Calculated properties

| compound | symmetry | case | theory | remark | result |
|---|---|---|---|---|---|
| rhombohedral Na2Sb4O11 | R-3c, no. 167 | biaxial ε_∥ = +1%, (10-10) plane | DFT (r2SCAN) | - | theoretical direct band gap 1.572 eV |
| famatinite-type Cu3AsSe4 | - | under uniaxial strain of -1.5% in the [100] direction | DFT (r2SCAN) | - | cell volume per atom 21.3 Å3/atom |
| Sn3Ge5Se7Te | Pm | +3.6% shear strain between [100] and [010] | DFT (LDA) | doubtful: the k-points may have missed a band edge, or a crossing of bands | theoretical bandgap 0.31 eV |
| spinel zinc chromite | - | biaxial ε_∥ = +2.4%, (001) plane | r2SCANh | not the ground state | theoretical bandgap 3.61 eV |
| rhombohedral Fe2CoNi | R-3m, no. 166 | - | DFT (PBEsol) | - | DOS within ~0.2 eV of E_F 1.276 states/eV per atom; mean Fermi speed 2.383 10⁵ m/s; maximum site-projected spin moment 2.369 μ_B |
| niobium diselenide | - | sheet | DFT (r2SCAN) | - | wavenumber of the lowest-lying optical phonon at the Brillouin zone centre (negative if imaginary) 129.5 cm^-1 |
| monoclinic InGaAl2Sb4 | Cm, no. 8 | - | DFT (PBEsol) | doubtful: it includes the strain energy of another functional's geometry | formation energy from the elements -0.11 eV per atom |
| trigonal In2GaP3 | P3m1, no. 156 | biaxial ε_∥ = +2%, (0001) plane | GW (G₀W₀@PBE) | doubtful: a single step from semilocal orbitals may not be sound here | theoretical direct band gap 0.697 eV |